First-principles data

Calculations on one Ne atom in GeS2 glass with PBE0-D3(BJ) on r2SCAN+rVV10 geometries (remark: not checked against measurements; a learned potential made the glass; in some cells a lower site may be missing) yield an incorporation energy at the lowest-energy site (relative to the isolated gas species, negative if bound, median of 5 supercells) of -0.06 eV.

With rev-vdW-DF2 on r2SCAN+rVV10 geometries, we obtain for one N2 molecule in Nb2O5 glass (remark: not checked against measurements; a learned potential made the glass; in some cells the energy may include a settling of the glass) an incorporation energy at the lowest-energy site (relative to the isolated gas species, negative if bound, median of 5 supercells) of -0.16 eV.

Calculations on one triplet O2 molecule in amorphous TiO2 with rev-vdW-DF2 on r2SCAN+rVV10 geometries (remark: not checked against measurements; a learned potential made the glass; the search can miss sites where the gas takes an electron or reacts) yield an incorporation energy at the lowest-energy site (relative to the isolated gas species, negative if bound, median of 5 supercells) of 0.94 eV.

Calculations on one Ar atom in Hf2Si2O5N2 glass with r2SCAN+rVV10 (remark: not checked against measurements; a learned potential made the glass; in some cells the energy may include a settling of the glass) yield an incorporation energy at the lowest-energy site (relative to the isolated gas species, negative if bound, median of 5 supercells) of 0.16 eV and a dissolution energy at the most favorable site including zero-point energy (referenced to the free gas, negative for binding, median across 5 cells) of 0.19 eV.

Calculations on one H2 molecule in Y2Si2O7 glass with PBE0-D3(BJ) on r2SCAN+rVV10 geometries (remark: not checked against measurements; a learned potential made the glass) yield an incorporation energy at the lowest-energy site (relative to the isolated gas species, negative if bound, median of 5 supercells) of -0.14 eV.